Simulation summary

α-Al$_{2}$O$_{3}$, $\mathrm{Y_{Al}}$-$\mathrm{H_{i}}$ complex, charge 0, spin 1/2, about C1 symmetry, nucleus: O with 4 Al at 1.85 to 1.98 Å and 1 H at 2.06 Å, 2.06 Å from the atom with the most spin; r2SCAN on HSE06 geometries (remark: this charge is never the stable one); quadrupole coupling eQVzz/h of ¹⁷O: 2.17 MHz; net spin on the atom (in its Voronoi cell): 0.050 electrons
HfZrO4 in Pc, La on Hf's site next to Ta on Hf's site, polar orthorhombic phase, Hf and Zr in alternate (001) planes, charge -1, spin 1/2, about C1 symmetry, nucleus: O with 1 Hf at 2.12 Å, 2 Zr at 2.15 to 2.23 Å and 1 Ta at 2.23 Å, 2.23 Å from the atom with the most spin; r2SCAN on HSE06 geometries; quadrupole coupling eQVzz/h of ¹⁷O: -0.74 MHz; net spin on the atom (in its Voronoi cell): 0.034 electrons
baddeleyite-type HfO$_{2}$, $\mathrm{Se_{O}}$, charge +3, spin 1/2, on the O site with 3 Hf at a mean 2.08 Å, about C1 symmetry, nucleus: O with 4 Hf at 2.12 to 2.39 Å, 3.14 Å from the atom with the most spin; r2SCAN on HSE06 geometries (remark: this charge is never the stable one); quadrupole coupling eQVzz/h of ¹⁷O: -0.78 MHz; net spin on the atom (in its Voronoi cell): 0.034 electrons
monoclinic ZrO2 in P21/c, Si on Zr's site next to Ti on Zr's site, charge -1, spin 1/2, about C1 symmetry, nucleus: O with 1 Ti at 2.01 Å and 2 Zr at 2.08 to 2.12 Å, 2.01 Å from the atom with the most spin; r2SCAN on HSE06 geometries; quadrupole coupling eQVzz/h of ¹⁷O: -1.08 MHz; net spin on the atom (in its Voronoi cell): 0.009 electrons